dissociation of adsorbed Hf(CH₃) into adsorbed Hf and adsorbed CH₃ on Si-terminated HfSi(210) (axes b < c < a) / r2SCAN+rVV10//rev-vdW-DF2 (remark: this method puts whole depositions too far uphill) / ΔE of reaction with adsorbates at infinite separation 1.22 eV
the reaction CHNH2* → CNH2* + H* on Co/Si-terminated CoSi2(110) / optB88-vdW//rev-vdW-DF2 (remark: not checked against measurements) / ΔE of reaction with adsorbates at infinite separation 0.48 eV
β-Si₃N₄(0001) with a mixed termination of 6.0 NH and 6.0 F per nm², etch step (*N)2SiF2 + HCl(g) → (*N)SiClF2 + *NH (HCl breaking the Si-N back bond; once the site has reacted with 1 HF; the site also has a dative bond to *NH2), 1.50 nm² cell / HSE06-D3(BJ)//r2SCAN+rVV10 (remark: not checked against measurements; other bonds change too) / product energy minus the sum of the isolated reactant energies -0.94 eV / energy of reaction from isolated reactants to product at the most favorable site sampled -1.00 eV
the reaction Ta((CH3)3CN)(N(CH3)2)2N* + H* → Ta((CH3)3CN)(N(CH3)2)N* + HN(CH3)2* on N-terminated ε-TaN(10-11) / rev-vdW-DF2 (remark: this method puts whole depositions too far uphill) / ΔE of reaction with adsorbates at infinite separation -0.08 eV